Calculated properties

Q: What does r²SCAN give for a Si–vacancy defect pair (Si<sub>Ga</sub>–V<sub>Ga</sub>) in wurtzite gallium nitride [#186] (total magnetization (μB): 2 for q = 0, 1 for q = -1) (remark: the spin is unsure; such barriers missed their lab check, and real ones can be far lower)?
A: The non-radiative electron-capture barrier by Marcus theory, starting from charge state 0 is 0.70 eV, the ΔE<sub>b</sub> for hole capture, q = -1 (classical, from potential energy curves along the configuration coordinate) is 0.36 eV and the activation barrier for capture of a hole at charge -1, Marcus model is 0.31 eV.

Task: estimate the DD-r²SCAN result for substitutional Sb on the Ga site in monoclinic gallium oxide (Ga site with O coordination number 6 and average bond distance 2.00 Å, supercell moment 1 μB for charge +1, 0 μB for charge 0) (remark: one charge is never the lowest (negative U); such barriers missed their lab check, and real ones can be far lower).
Answer: non-radiative electron-capture barrier by Marcus theory, starting from charge state +1 0.01 eV

Q: What does DD-r²SCAN give for a Sc–vacancy defect pair (Sc<sub>Si</sub>–V<sub>Si</sub>) in 4H-silicon carbide (Si(k) and Si(k) sites, total magnetization 1 μ_B (q = 0) and 2 μ_B (q = -1)) (remark: the same atoms are lower as another defect; the spin is unsure; may be a broken-symmetry spin state; such barriers missed their lab check, and real ones can be far lower)?
A: The non-radiative electron-capture barrier by Marcus theory, starting from charge state 0 is 1.58 eV and the activation barrier for capture of a hole at charge -1, Marcus model is 0.40 eV.

Q: What does r²SCAN give for Au on Si's site next to Ga on Si's site in diamond cubic Si [Fd-3m] (net spin 2 μB at charge 0 and 1 μB at charge -1) (remark: the spin is unsure; such barriers missed their lab check, and real ones can be far lower)?
A: The non-radiative electron-capture barrier by Marcus theory, starting from charge state 0 is 0.07 eV and the activation barrier for capture of a hole at charge -1, Marcus model is 0.35 eV.

Q: What does DD-r²SCAN give for a F–In defect pair (F<sub>O</sub>–In<sub>Hf</sub>) in m-hafnium oxide (O site with Hf coordination number 3 and average bond distance 2.08 Å, supercell moment 1 μB for charge -1, 0 μB for charge -2) (remark: one charge is never the lowest (negative U); it has rearranged away from the named sites; one vibration describes it poorly; the host also self-traps holes; from an extrapolated curve; such barriers missed their lab check, and real ones can be far lower)?
A: The activation barrier for capture of a hole at charge -2, Marcus model is 1.18 eV.

Task: estimate the HSE06 result for C on As's site next to a vacancy of Ga in zinc-blende GaAs [F-43m] (net spin 0 μB at charge 0 and 1 μB at charge -1, in a metastable form at charge -1) (remark: the same atoms are lower as another defect; the pair isn't bound at some charges; other motions may carry the capture; one vibration describes it poorly; such barriers missed their lab check, and real ones can be far lower).
Answer: activation barrier for capture of a hole at charge -1, Marcus model 0.28 eV

Task: estimate the HISS result for substitutional W on the Al site in corundum (alumina) (total magnetization (μB): 0 for q = -3, 1 for q = -4) (remark: one charge is never the lowest (negative U); an unsure charge correction; one vibration describes it poorly; a lower state was found; from an extrapolated curve; such barriers missed their lab check, and real ones can be far lower).
Answer: non-radiative electron-capture barrier by Marcus theory, starting from charge state -3 0.10 eV